First-principles data

Q: What does BEEF-vdW give for Al₅CoIr₄ (space group P4/mmm, No. 123)?
A: The calculated band gap is 0.0 eV.

Q: What does HSE06+D3 give for a freestanding sheet of Hf₃S₃Se₂Te (space group Cm, No. 8) (1L)?
A: The calculated band gap is 0.7 eV.

Q: What does HSE12 give for HgCd₃S₂Se₂ (11-20) (space group R3m, No. 160) (t_film = 6.3 Å)?
A: The calculated band gap is 2.5 eV.

Task: estimate the HSE06 result for ZrPdSb₂ (100) (space group P4/nmm, No. 129) (t_film = 8.5 Å).
Answer: calculated band gap 0.0 eV

Task: estimate the LDA result for CoHfSi (010) (space group Pnma, No. 62) (t_film = 3.8 Å).
Answer: calculated band gap 0.0 eV

Q: What does HISS give for InAg (100) (space group P2₁/m, No. 11) (t_film = 9.7 Å)?
A: The calculated band gap is 0.0 eV.

Q: What does LDA give for the (11-20) surface of GaAl3P2As2 (space group P3m1) (9.8 Å film)?
A: The calculated band gap is 1.5 eV.

Task: estimate the LDA result for AlTl₂NaF₆ (space group Fm-3m, No. 225).
Answer: calculated band gap 4.2 eV

Q: What does HSE06 give for a (11-20) film of La2Al2Se (about 9 Å thick (on the ordered crystal's own axes))?
A: The calculated band gap is 0.0 eV.

Q: What does r2SCAN+SOC give for Mo₂Ta₂CN (11-20) (space group P-3m1, No. 164) (t_film = 9.3 Å)?
A: The calculated band gap is 0.0 eV.

Q: What does r2SCAN give for Fe₄Ge (space group I4/m, No. 87)?
A: The calculated band gap is 0.0 eV.

Q: What does HSE06 give for the (010) surface of YC (space group C2/m) (5.2 Å film)?
A: The calculated band gap is 0.0 eV.

Q: What does HSE06 give for ZrMnAgS₄ (space group Imma, No. 74) (remark: not the ground state)?
A: The calculated band gap is 0.0 eV.

Task: estimate the HSE06 result for ordered Mg₀.₅Hg₀.₅Te (100) (space group Pmn2₁, No. 31) (t_film = 6.9 Å).
Answer: calculated band gap 2.2 eV

Task: estimate the MVS result for Ni₂DySi₂ (space group I4/mmm, No. 139).
Answer: calculated band gap 0.0 eV

Q: What does HSE06 give for ScKSe₂ (11-20) (space group R3m, No. 160) (t_film = 13.8 Å)?
A: The calculated band gap is 2.4 eV.